At the PBEsol level, Zn₂Si₂PAs₃ (space group #5) shows a volume of 21 Å³/atom.

At the r2SCAN+D3(BJ) level, HfNbSe₄ (space group #10) shows a volume of 23 Å³/atom.

At the HSE06+D3(BJ) level, SbH (space group #40) shows a volume of 18 Å³/atom.

At the rMS-RPBEl level, Ca₃Ag₂Si (space group #123) shows a volume of 25 Å³/atom.